Computed values

Crystal; Space group; Case; Method; Remark; Substitution energy [eV]
P4RuSi4; P1; Te(P) defect (site 4 of 4), site fraction 1/24; MS-PBEl; doubtful: it includes the strain energy of another functional's geometry; 2.7
2H-MoTe2; P6_3/mmc; Mn(Mo) defect, site fraction 1/8; r2SCAN+rVV10; -; 1.0
Ag2HgGeSTe3; Cm; Se substituting for S, 1 in 4; r2SCAN+rVV10; -; 0.2
Ga2S2Te; I4_1md; Li(Ga) defect, site fraction 1/12; HSE06; doubtful: it includes the strain energy of another functional's geometry; 0.5
KLa2O6Ta; R3; W(Ta) defect, site fraction 1/4; r2SCAN+D3(BJ)-ATM; -; 3.6
Cd5Zn2Se7; Cm; S substituting for Se (site 1 of 7), 1 in 21; r2SCAN+D3(BJ); doubtful: it includes the strain energy of another functional's geometry; -0.3
HfSiW; Pnma; Ga(W) defect, site fraction 1/8; MS-PBEl; doubtful: it includes the strain energy of another functional's geometry; 1.0
LaMgRhSi2; I-4m2; Zn(Si) defect, site fraction 1/10; HSE06; -; 1.4
Ti5GeSi2; Fmmm; As substituting for Si, 1 in 8; r2SCAN; -; -0.5
Al5As7In2; R3m; Hg(In) defect (site 1 of 2), site fraction 1/6; PBEsol; doubtful: it relaxed to a cell whose proportions differ from the given one's by over 8%; 1.1
SeTa2; P4/nmm; Au(Ta) defect (14-fold site), site fraction 1/16; PBEsol; doubtful: it includes the strain energy of another functional's geometry; 0.9
tetragonal BaTiO3; P4mm; Sr substituting for Ba, 1 in 8; PBEsol; -; -0.1